Computed values

| crystal | symmetry | method | result |
|---|---|---|---|
| Co1 Cr1 Se3 | Cmc2_1, #36 | r2SCAN | mean Bader charge (Co) 0.64 e; mean Bader charge (Cr) 1.23 e; mean Bader charge (Se) -0.62 e |
| Ag1 In1 Y3 | Cmcm, #63 | r2SCAN | mean Bader charge (Y) 1.23 e; mean Bader charge (Ag) -1.53 e; mean Bader charge (In) -1.90 e |
| C13H14F2N6O2 | P-1 | r²SCAN+rVV10 | mean Bader charge (C) 0.51 e; mean Bader charge (H) 0.22 e; mean Bader charge (O) -1.24 e; mean Bader charge (N) -0.97 e; mean Bader charge (F) -0.69 e |
| K2 O6 Te1 Ti1 | R3, #146 | r2SCAN | mean Bader charge (K) 0.87 e; mean Bader charge (Ti) 2.34 e; mean Bader charge (Te) 3.38 e; mean Bader charge (O) -1.24 e |
| C20H17N3 | P2_1, #4 | r²SCAN+rVV10 | mean Bader charge (C) 0.16 e; mean Bader charge (H) 0.04 e; mean Bader charge (N) -1.29 e |
| FrSb2 | C2/m | r²SCAN+rVV10 | mean Bader charge (Fr) 0.72 e; mean Bader charge (Sb) -0.36 e |
| La2 O5 Sn1 | Pbam, #55 | r2SCAN | mean Bader charge (La) 2.12 e; mean Bader charge (Sn) 2.47 e; mean Bader charge (O) -1.34 e |
| Co3 Y1 | R-3m, #166 | r2SCAN | mean Bader charge (Y) 1.55 e; mean Bader charge (Co) -0.52 e |
| CdBrCl | P3m1 | r²SCAN+rVV10 | mean Bader charge (Cd) 1.15 e; mean Bader charge (Br) -0.53 e; mean Bader charge (Cl) -0.62 e |
| Pt1 S6 V2 | C2/m, #12 | r²SCAN+rVV10 | mean Bader charge (Pt) 0.22 e; mean Bader charge (V) 1.58 e; mean Bader charge (S) -0.56 e |
| Ag2 Ge1 S3 | Cc, #9 | r2SCAN | mean Bader charge (Ag) 0.46 e; mean Bader charge (Ge) 1.39 e; mean Bader charge (S) -0.77 e |
| K4PdP2S8 | P-1 | r²SCAN+rVV10 | mean Bader charge (K) 0.83 e; mean Bader charge (Pd) 0.35 e; mean Bader charge (P) 1.61 e; mean Bader charge (S) -0.86 e |